crystal; symmetry; theory; γ_surf [J/m²]
(0 1 3) Zr₂Se₂S surface; Fddd; r²SCAN; 0.56